{"compound": "MgAg3ZnGa", "space_group": "P21/m, no. 11", "method": "DFT-PBEsol", "density of states within about 0.4 eV of the Fermi energy [states/eV per atom]": 0.272}
{"compound": "Ti3Pt", "space_group": "Pm-3n, no. 223", "system": "vanadium on the Pt site, 1 in 8", "method": "DFT-PBEsol", "density of states within about 0.4 eV of the Fermi energy [states/eV per atom]": 1.288}
{"compound": "V12Cr2FeRu", "space_group": "I4/mmm, no. 139", "method": "PET-OMat-S (machine-learned potential)", "V/N [Å³/atom]": 13}
{"compound": "La3CdO4", "space_group": "Pm-3m, no. 221", "system": "P_O defect (next to 6 La), 25% P", "method": "DFT-r2SCAN", "unit-cell parameter a [angstrom]": 5.446, "mean dopant–neighbour distance over the 6 closest atoms [angstrom]": 2.723, "lattice volume change on a per-atom basis [%]": 20.05}
{"compound": "(1 0 0)-oriented YInV2O8 surface", "space_group": "I-4m2, no. 119", "system": "7.0 Å film", "method": "HISS", "remark": "doubtful: it includes the strain energy of another functional's geometry", "E_surf [J/m²]": 0.6}
{"compound": "Nb3W4Mo", "space_group": "P4mm, no. 99", "method": "DFT-r2SCAN", "V/N [Å³/atom]": 17}
{"compound": "YAgS2", "space_group": "P2/m, no. 10", "system": "Hg_Ag defect, 1 in 8", "method": "WC", "remark": "doubtful: it includes the strain energy of another functional's geometry", "substitutional energy [eV]": 0.8}
{"compound": "InGa5P3Sb3", "space_group": "P1", "method": "DFT-r2SCAN", "unit-cell parameter a [angstrom]": 4.152, "unit-cell edge length b [angstrom]": 7.187, "lattice parameter c [angstrom]": 10.98}